DFT results

Mg2ScSn3, (100) film, about 9 Å thick ({110} on the underlying tetragonal axes)
functional: r²SCAN
calculated band gap: 0.00 eV

K2PdNiH6 (P-3m1)
functional: HSE06
remark: doubtful
calculated band gap: 0.27 eV

LaNi₂Ga, film, in (101̄0) orientation,, approximately 11 Å thick, indexed in the ordered unit cell, with Lu on the outermost La sites
functional: PBEsol
calculated band gap: 0.00 eV

tetragonal NiTaO₄(1 1 0) surface (I4₁md), film 4.6 angstroms in thickness
functional: SOGGA
calculated band gap: 0.53 eV

HfGeO4 (P-421m), (100) surface, 4.6 Å film
functional: TASK
calculated band gap: 4.69 eV

Ti2Se3 (R-3c), (10-11) surface, 5.2 Å film
functional: r²SCAN+SOC
calculated band gap: 0.25 eV

monoclinic HfTaSe₂Te₂ (C2/m), free-standing 2D crystal, 1-layer-thick film
functional: HISS
calculated band gap: 0.00 eV

orthorhombic Y₂GaTe(0 0 1) surface (Cmcm), film 4.1 angstroms in thickness
functional: LDA
calculated band gap: 0.00 eV

orthorhombic Zr₃TiVN₅(0 1 0) surface (Imm2), film 8.9 angstroms in thickness
functional: HSE06
remark: not the ground state
calculated band gap: 0.00 eV

LaPdCuGa (R3m)
functional: HSE06
calculated band gap: 0.00 eV

NaCaCoH6 (F-43m), (110) surface, 7.3 Å film
functional: HSEsol
calculated band gap: 4.25 eV

orthorhombic Cs₂Se(0 1 0) surface (Fdd2), film 14.4 angstroms in thickness
functional: PBEsol+D3(BJ)
calculated band gap: 1.58 eV